{"compound": "monoclinic SnPb3S3Se", "space_group": "Cm", "method": "AM05", "energy of formation [eV/atom]": -0.5}